Computed values

CHGNet 0.3.0 (machine-learned potential) predicts that ZnBeSe₂ (space group I4̄2d, no. 122) (+3% shear strain between [110] and [001]) has an energy relative to the unstrained cell of 1.303 meV/atom and a shear stress of 0.698 GPa.
GGA-PBEsol gives Hf₄GaPb (space group I422, no. 97) an elastic constant C33 of 230.8 GPa, an elastic constant C44 of 81.92 GPa, a Poisson's ratio (Hill average) of 0.264, a longitudinal speed of sound in a polycrystal of 4.025 km/s, a transverse speed of sound in a polycrystal of 2.279 km/s and an elastic Debye temperature of 274.2 K.